1. EtCOOH adsorbed on bare NiSi(010), in the setting Pnma, whose b is the shortest axis, coverage 0.89 per nm², intact: vdW-DF2 (remark: the thin slab distorts; the surface is metastable, as it has a lower form; at best metastable, as a reacted form is lower in r2SCAN+rVV10; a bond of the surface opens) shortest O_ads–Si_surf bond distance 1.73 Å